DFT results

A surface Zr atom (bonded to 6 O, and to N of the adsorbate; 1.5 Å below the adsorbate-free surface's top heavy atom) beside the adsorbed product of the step O-Hf(NMe2)3* + H2O → O-Hf(NMe2)2(OH)* + HNMe2 (earlier: Hf(NMe2)4 binds at O-H and loses NMe2 as HNMe2) on hydroxylated monoclinic ZrO₂(1̄11) surface (4.5 bridging OH/nm²) (at a coverage of 0.75/nm²) was studied in HSE06 ΔSCF on r2SCAN+rVV10 geometries (remark: its lab check passed, but had no case like this; its calibration, in a metal, may not carry over; the product may have lower forms; less sure for a transition metal in a compound), where its binding energy E_b of the zirconium 3d5/2 level with respect to the vacuum level of the surface without adsorbates (calibrated to one measured line) equals 186.06 eV.